* amorphous In-Ga-Zn-O (In:Ga:Zn = 1:1:2), O atom (bonded to 2 Ga and 1 Zn; 3.72 Å from the defect) (the higher in coupling of 2 such) at interstitial H (charge +1; as a hydroxyl; nearest metals Zn at 2.4 Å, Zn at 2.6 Å, Zn at 2.9 Å, In at 2.9 Å and In at 3.4 Å): HSE06 on r2SCAN geometries (remark: such values missed their lab check; a learned potential made the glass) quadrupole coupling C_Q of ¹⁷O 6.11 MHz
* gas-phase ion-pair process e⁻ + Co(SiCl3)(CO)4 → Co(CO)4⁺ + SiCl3⁻ + e⁻: B2GP-PLYP-D3(BJ)//ωB97X-D3(BJ) (remark: not checked against measurements; the double hybrid and the other functionals disagree; a ground state's spin is unsure) thermochemical threshold energy at 0 K 9.16 eV
* Ru(acac)3 adsorbed on Al-terminated RuAl(100) precovered with 1.2 acac per nm², 1.61 nm² cell, acac: acetylacetonate: RPBE//rev-vdW-DF2 (remark: the same calculation in rev-vdW-DF2 missed its lab check on clean surfaces) adsorption energy (negative if bound) -0.52 eV, change in adsorption energy from the clean surface (positive if weaker) 0.35 eV
* polar orthorhombic (Pca21) HfO2 with Eu on 6.25% of the cation sites and compensating vacancies on 1.56% of the O sites, stress-free, one quasi-random Hf30Eu2O63 cell: DFT (r2SCAN) (remark: not checked against measurements) Hill bulk modulus 209 GPa, Hill shear modulus 106 GPa
* Th at the Σ5 (001) twist boundary in face-centred cubic Ir, one solute atom per 0.74 nm²: DFT (PBEsol) (remark: only its sign in r2SCAN was checked against measurements) Rice-Wang change in the work of separation per solute atom (negative if embrittling) (solute at its most stable site on either fracture surface) -2.91 eV
* water attack on cluster-modeled ZrO2 (ZrF3-OZr(OH)3) with Zr-O bond rupture in aqueous solution, 3 further explicit waters, in pure water, hydrolysis: B3LYP-D4/C-PCM (remark: this method missed its lab check; the metal has fewer neighbors than in many solids, so may react far more easily than its film; the metal may hold too few waters; ωB97M-V's barriers on metals are below measured ones; forms with a further bridge, which can be much lower, were left out) Gibbs energy rise at 25 °C (between the two points that set ωB97M-V's barrier) 54.1 kJ/mol
* Si36N22C28H54 model of a-SiCN:H at 39 at% H, one CH4 molecule: PBE0-D3(BJ) on r2SCAN+rVV10 geometries (remark: not checked against measurements; the glass is a bond-switching model; in some cells one of the path's saddles is unconfirmed, so the barrier may be too low) barrier to permeation (highest point of the easiest path through the glass, relative to the free gas, median over 5 cells) 0.59 eV, barrier to diffusion (highest point of the easiest path through the glass, relative to the lowest site, median over 5 cells) 0.81 eV
* gas-phase ion-pair formation e⁻ + Ru(CO)4(PMe3) → Ru(CO)4⁻ + PMe3⁺ + e⁻: r2SCAN-D4//ωB97X-D3(BJ) (remark: not checked against measurements) thermochemical threshold energy at 0 K 7.41 eV
* clean monoclinic HfO2(-111) surface, surface Hf atom (bonded to 6 O; 1.4 Å below the surface's top heavy atom; one of 9 alike): PBEsol ΔSCF on r2SCAN+rVV10 geometries (remark: its lab check passed, but had no case like this; less sure for a transition metal in a compound) core-level Hf 4f7/2 binding-energy shift (relative to the substrate's own line) 0.11 eV
* H_i near the a-HfO2/a-InGaZnO4 interface, 1.9 Å into the amorphous InGaZnO4 from interface 1, bonded to 1 O at charge +1, bonded to 1 O at charge -1: hybrid DFT (HSE06) (remark: one site in one model; one charge is only metastable; the glass itself may hold the carrier; the H stays a proton, with its electrons on the stack's own atoms; a charge may be bound only by the small cell; this method missed its lab check; includes rebonding) vertical level above valence band of amorphous InGaZnO4 (charge -1 to 0) 1.76 eV, relaxation energy after the vertical transition (charge -1 to 0) 1.27 eV, mass-weighted displacement ΔQ between the charge states (0/-1) 7.9 amu^½ Å
* silicon carbide (space group P63mc, #186), C primary knock-on atom (PKA), 4H polytype, on one of the polytype's inequivalent sites, bonded to 4 Si, 192-atom cell at 0 K, kicked about 3° off the line of one of its bonds, towards that neighbour, 3° from pointing at a bonded neighbour, 68° from the c axis, on a line that passes 0.1 Å from the Si atom 1.9 Å ahead: r2SCAN molecular dynamics greatest kinetic energy of any other atom (after a recoil of 11.9 eV) 5.7 eV, greatest kinetic energy of any other atom (after a recoil of 14.3 eV) 7.2 eV, greatest kinetic energy of any other atom (after a recoil of 17.2 eV) 9.0 eV, greatest kinetic energy of any other atom (after a recoil of 20.6 eV) 11.2 eV, greatest kinetic energy of any other atom (after a recoil of 24.8 eV) 14.0 eV, greatest kinetic energy of any other atom (after a recoil of 29.7 eV) 17.4 eV
* AbA BcB-stacked Janus bilayer WSSe (S-W-Se/Se-W-S), sites lettered from the bottom, anions in capitals, doped by two symmetric gates, carriers at 300 K, atoms held fixed, steps are vacuum above minus below, each extrapolated to the plane midway between the outermost atoms: r2SCAN+rVV10 (remark: this method missed its lab check) electrostatic potential step with 3×10¹³ electrons per cm² -9.2 mV
* lone yttrium adatom on suspended monolayer 1H-WS2 with one W and three of its coordinating S atoms missing, cut from the upper surface, where it lands from above, in a periodic sheet of 77 atoms: r2SCAN+rVV10 highest filled level relative to the vacuum (on the atom's side) -5.36 eV, lowest empty level relative to the vacuum (on the atom's side) -5.00 eV
* Si(100)-(2×1), with one H on each dimer atom, removal of one surface atom as SiH(g), 1.18 nm² cell: HSE06//r2SCAN+rVV10 (remark: not checked against measurements; an upper bound) removal energy (at the easiest site found, with any ligands taken from the surface) 6.86 eV
* SiFI_ad → SiI_ad + F_ad on δ-Ni2Si (100) (Ni-terminated, axes b < a < c): rev-vdW-DF2 F-Si distance in the transition state (breaking bond) 2.20 Å, magnitude of the transition state's imaginary frequency (rigid slab) 168 cm-1, net Bader charge on the adsorbate in the transition state -0.34 e, zero-point correction to the forward barrier -0.03 eV
* bare (110) face of tungsten, reaction Ru(tmm)(CO)3 → C7H5O3Ru* + H* (by C-H scission; Ru(tmm)(CO)3 = tricarbonyl(trimethylenemethane)ruthenium) at a full inhibitor layer of butanal (bound by butanal → C4H7O* + ½ H2; 4.0 per nm²), less one molecule per cell,, 1.48 nm² cell, gas at 10 Pa: transition-state theory on optB88-vdW//r2SCAN+rVV10 (remark: not checked against measurements; from a constrained structure, not a true saddle; no path to this product was searched; the inhibitors move aside, over an unknown barrier; the top may be a constrained point on the way into the layer; with estimated vibrations) log10 of the net rate per site in s⁻¹, ignoring competing reactions (150 °C) -6.2, log10 of the net rate per site in s⁻¹, ignoring competing reactions (250 °C) -5.8, log10 of the net rate per site in s⁻¹, ignoring competing reactions (350 °C) -5.4
* cation-deficient wurtzite Al0.75Sc0.25N with 2.08% of cation sites vacant to compensate O on 6.25% of anion sites, (0001) film at +1% biaxial strain, one quasi-random Al35Sc12N45O3 cell: DFT (PBEsol) (remark: not checked against measurements) lattice constant a 3.260 Å, lattice constant c 4.940 Å
* single Ru adatom on a pseudomorphic Ru monolayer on Rh(111): RPBE (remark: the same calculation in r2SCAN+rVV10 missed its lab check on metal adatoms; functionals disagree on its spin; the added element's arrangement is assumed) adsorption energy from the free atom (negative if bound) -5.074 eV
* ceria (space group Fm-3m, #225), brittle cleavage parallel to the (111) crystallographic plane, fluorite-type structure, cut between atomic planes 1.57 Å apart, with O outermost on both sides: DFT (r2SCAN) (remark: on a k-mesh that may miss the band edges) calculated band gap (at a rigid opening of 0.15 Å) 2.16 eV, calculated band gap (at a rigid opening of 0.3 Å) 2.12 eV, calculated band gap (at a rigid opening of 0.41 Å) 2.08 eV, calculated band gap (at a rigid opening of 0.45 Å) 2.07 eV, calculated band gap (at a rigid opening of 0.6 Å) 2.04 eV, calculated band gap (at a rigid opening of 0.8 Å) 2.02 eV
* Si dangling bond back-bonded to two Si and one O near the Al2O3/Si(001) interface, 0.6 Å into the Si from interface 2, the lower (001) face of Si against Al2O3: DFT (r2SCAN) (remark: one site in one model; shallow levels aren't counted) stable charge with the Fermi level at the VBM of Si 0.00 e, stable charge with the Fermi level at the CBM of Si -1 e
* Cl at the Σ5 (001) twist grain boundary in fcc Cu, one solute atom per 0.64 nm²: DFT (PBEsol) (remark: the same calculation in r2SCAN missed its lab check) segregation energy from a substitutional site in bulk Cu (negative if bound) (most stable site) -0.80 eV
* amorphous In-Ga-Zn-O (In:Ga:Zn = 2:3:1), In atom (neighbours O at 2.04, 2.16, 2.24, 2.28 and 2.39 Å; nearest metal Zn at 3.24 Å; 3.01 Å from the defect) at interstitial H (charge +1; as a hydroxyl; nearest metals Ga at 2.6 Å, In at 2.6 Å, Ga at 2.7 Å, In at 2.8 Å and In at 3.0 Å): DFT (r2SCAN) (remark: such values missed their lab check, which had only other elements; a learned potential made the glass) quadrupole coupling C_Q of ¹¹⁵In 267 MHz, field-gradient asymmetry η 0.13
* gaseous Sb(iPr)Cl2: PBE0-D3(BJ) dipole moment 3.25 D, HOMO energy -7.28 eV, calculated HOMO-LUMO gap 5.74 eV, zero-point energy 251.2 kJ/mol, standard entropy at 298 K 408 J/(mol K), harmonic wavenumber of the strongest infrared band 350 cm-1
* vacuum-separated ZrO2 (-101) slab containing 8 cation layers and constructed from the monoclinic structure (space group P21/c), at -1.5% biaxial strain, bare: r2SCAN+rVV10 (remark: not checked against measurements) effective coordination number in cation layer 1 (counted from the surface, mean of both faces) 5.2, effective coordination number in cation layer 2 (counted from the surface, mean of both faces) 6.8, effective coordination number in cation layer 3 (counted from the surface, mean of both faces) 6.7, effective coordination number in cation layer 4 (counted from the surface, mean of both faces) 6.8